Computed values

crystal	case	theory	remark	depth of the bulk conduction band minimum below the mean vacuum level of the two faces [eV]
self-supporting (110)-cut sheet of orthorhombic HfO2 (polar space group Pmn2_1, No. 31) made up of 5 layers of cations	indexed on a 3.4 × 5.1 × 3.8 Å cell, bare	r2SCAN+rVV10	not checked against measurements; the k-mesh can miss a band edge	2.91
m-ZrO2 (110) slab in vacuum (P21/c, 8 cation layers)	with 1 × (O added as a peroxide) on each face per 39 Å² cell	r2SCAN+rVV10	not checked against measurements; the k-mesh can miss a band edge	2.43